DFT results

Crystal	Space group	Case	Method	Remark	Result
amorphous In₂O₃ (a-In₂O₃)	-	In atom (bonded to 5 O; 2.77 Å from the defect) at an O vacancy holding two H (charge +2; as one H on metal and a hydroxyl; the missing O was bonded to 4 In; nearest metals In at 2.1 Å, In at 2.1 Å, In at 2.4 Å, In at 2.6 Å and In at 3.5 Å)	HSE06 on r2SCAN geometries	such values missed their lab check, which had only other elements; a learned potential made the glass	quadrupole coupling C_Q of ¹¹⁵In -183 MHz
hydroxylated α-Al₂O₃(0001) with 15.3 bridging OH/nm²	-	reaction Fe(CO)5 → Fe(CO)4* + CO (neutral ligand's displacement), 1.37 nm² cell	transition-state theory on rev-vdW-DF2//r2SCAN+rVV10	not checked against measurements	log10 of the rate of crossing the barrier in s⁻¹ (from the gas at 1 Torr, per free site, 100 °C) -16.1; log10 of the rate of crossing the barrier in s⁻¹ (from the gas at 1 Torr, per free site, 200 °C) -12.3; log10 of the rate of crossing the barrier in s⁻¹ (from the gas at 1 Torr, per free site, 300 °C) -9.8; log10 of the rate of crossing the barrier in s⁻¹ (from the gas at 1 Torr, per free site, 400 °C) -8.0; log10 of the rate constant of crossing the barrier in s⁻¹ (from the adsorbed state, 100 °C) -9.7; log10 of the rate constant of crossing the barrier in s⁻¹ (from the adsorbed state, 200 °C) -4.8
4H-carborundum	P6₃mc, hexagonal	vacancy-Cl pair (v_{Si}–Cl_{C}), on the hexagonal site of C and the quasi-cubic site of Si, net spin 1 μB at charge 0 and 0 μB at charge -1	HSE06	such values missed their lab check	emission width at 0 K (electron capture at charge 0) 0.41 eV
surface reaction BH₃* → BH₂* + H* over Mo(321) in the presence of 1.8 adsorbed acac groups per nm²	-	1.67 nm² cell, acac: acetylacetonate	optB88-vdW//rev-vdW-DF2	the same calculation in rev-vdW-DF2 missed its lab check on clean surfaces' barriers; the layer has a lower arrangement that the search missed; the clean surface's cell may differ in width	energy of the transition state less that on the clean surface, both relative to the gas -0.13 eV